Simulation summary

Task: estimate the DFT-r2SCAN result for CsRbPt in Pnma.
Answer: net magnetization 0.00 Bohr magnetons per atom

Task: estimate the DFT-r2SCAN result for LiOsMoO$_6$ in P4$_2$nm, #102.
Answer: net magnetization 0.00 Bohr magnetons per atom

Task: estimate the DFT-r2SCAN result for MnO in F-43m.
Answer: net magnetization 0.00 Bohr magnetons per atom

Task: estimate the DFT-r2SCAN result for CdIn2Se4 in I-42m.
Answer: net magnetization 0.00 Bohr magnetons per atom

Task: estimate the r2SCAN+U result for K$_4$MnMo$_3$O$_{12}$ in P-1, #2.
Answer: net magnetization 0.00 Bohr magnetons per atom

Q: What does DFT-r2SCAN give for AgZnF$_5$ in C2/c, #15?
A: The net magnetization is 0.00 Bohr magnetons per atom.

Q: What does DFT-PBE give for AgBi$_2$F$_{12}$ in P-1, #2?
A: The net magnetization is 0.00 Bohr magnetons per atom.

Q: What does r2SCAN+rVV10 give for elpasolite Rb$_2$NaAlF$_6$?
A: The net magnetization is 0.00 Bohr magnetons per atom.